Calculated properties

With LC-ωPBE-D3(BJ)/SMD//B3LYP-D4, we obtain for Si–Ge bond cleavage in Si(SiH3)2(OH)-GeH3 (a cluster model of SiGe) by F⁻ in aqueous solution (3 further explicit waters, etchant at 1 mol/L, associative path) (remark: this method missed its lab check; the change with temperature is unreliable; rough, as its top isn't a saddle; a lower path may exist; ωB97M-V's barriers for Ge and SiGe are far above those from measured etch rates) a log10 of the pseudo-first-order Eyring rate constant per bond in s⁻¹ at 80 °C and 1 mol/L etchant of -1.5. Calculations on the wet-etch step in which aqueous H3O⁺ hydrolyzes the Si-C bond of a Si(CH2SiH3)(OH)2-CH2SiH3 cluster representing SiC or SiCO (3 further explicit waters, etchant at 1 mol/L, direct path with no adduct) with ωB97M-V/C-PCM//B3LYP-D4 (remark: this method missed its lab check; the change with temperature is unreliable; a lower path may exist; probably too high, as the hydronium must stay beside the bond) yield a log10 of the pseudo-first-order Eyring rate constant per bond in s⁻¹ at 80 °C and 1 mol/L etchant of -11.5 and a log10 of the pseudo-first-order Eyring rate constant per bond in s⁻¹ at 160 °C and 1 mol/L etchant of -8.9. With PBE0-D3(BJ)/SMD//B3LYP-D4, we obtain for the cleavage of the Si–N bond of the silicon nitride cluster model Si(NHSiH3)(NH2)2-NH2 by H3PO4 in aqueous solution (3 further explicit waters, etchant at 1 mol/L, associative path) (remark: this method missed its lab check; the change with temperature is unreliable; ωB97M-V's Si-N barriers are far below those from measured etch rates) a log10 of the pseudo-first-order Eyring rate constant per bond in s⁻¹ at 80 °C and 1 mol/L etchant of 6.9 and a log10 of the pseudo-first-order Eyring rate constant per bond in s⁻¹ at 160 °C and 1 mol/L etchant of 8.0. Calculations on the aqueous cleavage of the B-O bond of [BF2(OH)-OH]⁻ by HF (3 further explicit waters, etchant at 1 mol/L, dissociative path) with ωB97M-V/C-PCM//B3LYP-D4 (remark: this method missed its lab check; the change with temperature is unreliable; rough, as its top isn't a saddle) yield a log10 of the pseudo-first-order Eyring rate constant per bond in s⁻¹ at 80 °C and 1 mol/L etchant of 2.9.